Calculations on CoV5O12 (space group P1) with r2SCAN+U yield a root-mean-square displacement of cobalt atoms along a at 298 K of 0.094 Å, a root-mean-square displacement of cobalt atoms along b at 298 K of 0.083 Å, an rms vibrational amplitude of cobalt in the c direction at 298 K of 0.082 Å, a root-mean-square displacement of vanadium atoms along a at 298 K of 0.080 Å, a root-mean-square displacement of vanadium atoms along b at 298 K of 0.087 Å and an rms vibrational amplitude of vanadium in the c direction at 298 K of 0.087 Å. With DFT-r2SCAN, we obtain for KH3PO3F (space group P21/c) a root-mean-square displacement of phosphorus atoms along a at 298 K of 0.133 Å, a root-mean-square displacement of phosphorus atoms along b at 298 K of 0.160 Å, an rms vibrational amplitude of phosphorus in the c direction at 298 K of 0.150 Å, a root-mean-square displacement of oxygen atoms along a at 298 K of 0.155 Å, a root-mean-square displacement of oxygen atoms along b at 298 K of 0.194 Å and an rms vibrational amplitude of oxygen in the c direction at 298 K of 0.168 Å.